| crystal | space group | system | theory | remark | work function [eV] |
|---|---|---|---|---|---|
| (100)-oriented U2Ni2In surface | P4/mbm | 11.2 Å slab | BEEF-vdW | doubtful | 3.49 |
| (11-20)-oriented FeIr2Pd surface | R-3m | 8.1 Å slab | r²SCAN | doubtful | 4.65 |
| (100)-oriented RuRh3 surface | I4/mmm | 5.7 Å slab | r²SCAN | - | 4.87 |
| (100)-oriented ZrNi2Si2 surface | I4/mmm | 5.6 Å slab | GGA-PBEsol | - | 4.58 |
| TaFeTe2 | P3m1 | sheet, 3 layers | r²SCAN+D3(BJ) | doubtful | 4.36 |
| (100)-oriented SrAuAs surface | I4_1md | 8.8 Å slab | PBEsol+D3(BJ) | - | 3.14 |
| Ba3Sr | - | (001) film, about 14 Å thick ({110} on the underlying cubic axes), with Ca for the outermost Ba | HSE | doubtful: this k-mesh is coarse for a metal | 2.48 |
| Zr3TaSe8 | - | freestanding sheet | HSE12s | - | 5.09 |
| Ti5Se4 | I4/m | (110) surface, 13.6 Å film | r²SCAN | - | 3.58 |
| (001)-oriented RhGa4 surface | P-42_1c | 9.7 Å slab | HSE | - | 4.42 |
| HfCo6Zn5 | - | film, in (010) orientation,, thickness ≈ 12 Å, indexed as {110} in the underlying cubic cell | HISS | doubtful: a missing or small moment may come from starting with too little spin, or none | 4.63 |
| Zr3TiTe8 | R-3m | sheet, 3 layers | DFT-LDA | - | 5.21 |
| HfTiS2Se2 | - | substitutional tantalum on the hafnium site in a sheet, substitution level 1/6 | GAM | doubtful | 5.28 |
| (11-20)-oriented MgIn2As2 surface | P6_3/mmc | 8.1 Å slab | DFT-LDA | - | 4.34 |
| (100)-oriented Nb2PdSi2 surface | P4/mbm | 15.9 Å slab | HSE | - | 3.83 |
| (001)-oriented Ba2InO4 surface | I4/mmm | 13.1 Å slab | r²SCAN | - | 4.21 |
| (010)-oriented FePdSb4 surface | P2_1/c | 12.7 Å slab | HSE | - | 4.35 |
| (10-10)-oriented YbCuBi surface | P6_3mc | 15.9 Å slab | v2-sregTM | - | 4.11 |
| BaMg2AuSi | I4mm | (100) surface, 4.5 Å film | HSEsol | - | 2.52 |
| (110)-oriented MnCu3Al4 surface | P4/mmm | 4.1 Å slab | HISS | - | 4.29 |
| (11-20)-oriented Zr6InC surface | R-3 | 8.5 Å slab | r²SCAN | - | 3.45 |
| (101)-oriented Ta5RhPt4 surface | P4/mmm | 8.3 Å slab | EV93 | - | 3.96 |
| (010)-oriented NbMoAl6 surface | C2/m | 3.9 Å slab | r²SCAN | - | 4.33 |
| (100)-oriented NbW2 surface | Cmmm | 9.5 Å slab | r²SCAN | - | 4.21 |